Task: estimate the RPBE//rev-vdW-DF2 result for H loss from NH₂* to give NH* and H* on the Si-terminated (112) facet of tetragonal-phase MoSi₂ already carrying 9.7 N adatoms per nm² (A = 1.24 nm²) (remark: the surface itself rearranges; the layer rearranges into a lower form than its reference; the layer has a lower arrangement that the search missed; the barrier may be too high, as the path starts above the reactants' lowest state; may include a further rebuilding of the surface; the barrier may be too low, as DFT didn't follow the whole path).
Answer: reverse barrier referenced to the products adsorbed separately 2.52 eV

Q: What does RPBE//rev-vdW-DF2 give for NH₂* → NH* + H* on Mo(110) precovered with 12.5 × 10¹⁴ NH cm⁻² (A = 1.12 nm²) (remark: the layer rearranges into a higher form than its reference, and a lower one may exist; the barrier may be too high, as the path starts above the reactants' lowest state)?
A: The reverse barrier referenced to the products adsorbed separately is 1.36 eV.

Task: estimate the RPBE//rev-vdW-DF2 result for CO₂(a) → CO(a) + O(a) on the Ru(101̄5) surface with a preadsorbed oxygen density of 8.9 atoms/nm² (A = 1.35 nm²) (remark: the layer rearranges into a higher form than its reference, and a lower one may exist; the barrier may be too high, as the path starts above the reactants' lowest state; the search may have missed a lower arrangement of the layer).
Answer: reverse barrier referenced to the products adsorbed separately 0.71 eV

Q: What does rev-vdW-DF2 give for Cl loss from TiCl₃* to give TiCl₂* and Cl* on the Si-terminated (111) facet of C54-type TiSi₂ already carrying 13.2 Si adatoms per nm² (A = 1.36 nm²) (remark: this method missed its lab check on clean surfaces' barriers; the surface itself rearranges; an adsorbed state may be short-lived; the search may have missed a lower arrangement of the layer)?
A: The reverse barrier referenced to the products adsorbed separately is 0.82 eV.